V_O + N near the interface of m-HfO$_2$(001) on amorphous SiO$_2$, 0.5 Å into the monoclinic HfO2 from interface 2 / HSE06 (remark: one site in one model; includes a wider rearrangement of the stack; not checked against measurements) / passivation reaction energy (negative if exothermic) exchanging atoms with N2 molecules (Fermi level at mid-gap of monoclinic HfO2): -0.79 eV / passivation reaction energy (negative if exothermic) from NH3, releasing 3/2 H2 (Fermi level at mid-gap of monoclinic HfO2): 0.33 eV